Calculated properties

thermal ALD of CoSi2 on Si-terminated CoSi2(111) from CoCp(CO)2, then SiH2Cl2 (doses: 10 Pa for 2 s then 100 Pa for 10 s, with 5 s purges) was studied in a mean-field microkinetic model on rev-vdW-DF2 (worse than guessing on published processes) (remark: this model missed its lab check; growth from the precursor alone may be false; the model has no sink for the precursor's carbon, so any that stays limits growth; some by-products' volatility is assumed; self-limited growth, with solid C favoured), where its net Co growth per cycle (400 °C) equals 0.18 atoms/nm².
Within a mean-field microkinetic model on RPBE//rev-vdW-DF2 (worse than guessing on published processes), thermal ALD of Co on Co(0001) with an Co(iPr-amd)2 half-cycle followed by a H$_2$O half-cycle (doses: 10 Pa for 2 s then 100 Pa for 10 s, with 5 s purges, iPr-amd: N,N'-diisopropylacetamidinate) (remark: this model missed its lab check; the precursor already loosens a ligand as it lands; the model has no sink for the precursor's carbon, so any that stays limits growth; the precursor may be bound too weakly, as this method favours another spin; saturation is unsure, as dense layers rebuild the surface; no growth of Co; that may be false, as this functional puts deposition too far uphill) is found to have a net Co growth per cycle (100 °C) of 0.00 atoms/nm², a net Co growth per cycle (200 °C) of 0.00 atoms/nm² and a net Co growth per cycle (300 °C) of 0.00 atoms/nm².